Calculated properties

ωB97M-V//ωB97X-D3(BJ) run on gas-phase ion-pair formation e⁻ + GeCl3(hfac) → GeCl3⁺ + hfac⁻ + e⁻, hfac: hexafluoroacetylacetonato (remark: not checked against measurements) finished: thermochemical onset at 0 K = 7.45 eV
ωB97M-V//ωB97X-D3(BJ) run on gas-phase dissociative ionization e⁻ + YCl2(NEt2) → YCl2 + NEt2⁺ (rearranged) + 2 e⁻ (remark: not checked against measurements) finished: thermochemical onset at 0 K = 8.93 eV
r2SCAN-D4//ωB97X-D3(BJ) run on heterolytic Cl⁻ loss from the isolated SbCl3(pyridine) complex under electron impact, yielding SbCl2(pyridine)⁺ with the electron scattered, py: pyridine (remark: not checked against measurements) finished: thermochemical onset at 0 K = 5.88 eV
B2GP-PLYP-D3(BJ)//ωB97X-D3(BJ) run on gas-phase dissociative ionization e⁻ + YCl2(NMe2) → YCl2 + NMe2⁺ (rearranged) + 2 e⁻ (remark: not checked against measurements) finished: thermochemical onset at 0 K = 9.52 eV
CCSD(T)//ωB97X-D3(BJ) run on gas-phase dissociative ionization e⁻ + MgPhCl → MgPh + Cl⁺ + 2 e⁻ (remark: not checked against measurements) finished: thermochemical onset at 0 K = 17.78 eV
ωB97M-V//ωB97X-D3(BJ) run on the gas-phase dissociative ionization e⁻ + Sc(NH2)(OiPr)2 → Sc(OiPr)2 + NH2⁺ + 2 e⁻ (remark: not checked against measurements) finished: thermochemical onset at 0 K = 15.36 eV
CCSD(T)//ωB97X-D3(BJ) run on gas-phase dissociative electron attachment e⁻ + Mo(NtBu)(NH2) → Mo(NtBu)⁻ + NH2 (remark: not checked against measurements) finished: thermochemical onset at 0 K = 3.16 eV
PBE0-D3(BJ)//ωB97X-D3(BJ) run on gas-phase dissociative ionization e⁻ + FeCpMe(CO)2 → FeCp(CO)2 + CH3⁺ + 2 e⁻ (remark: not checked against measurements) finished: thermochemical onset at 0 K = 11.68 eV